Simulation summary

crystal, symmetry, functional, result
LiYTe2, P-3m1, r2SCAN meta-GGA, density 5.05 g/cm³; energy above competing phases -28 meV/atom; cohesive energy 4.10 eV/atom
La6YBiO12, R-3, r²SCAN+rVV10, density 6.23 g/cm³; energy above competing phases 40 meV/atom; cohesive energy 6.76 eV/atom
HfPdAu, P4/nmm, r2SCAN meta-GGA, density 15.24 g/cm³; energy above competing phases 19 meV/atom; cohesive energy 5.44 eV/atom; states at Fermi level 0.31 per eV per atom
MoSi7Se8S7Cl, P1, r²SCAN+rVV10, density 3.27 g/cm³; energy above competing phases 115 meV/atom; cohesive energy 4.07 eV/atom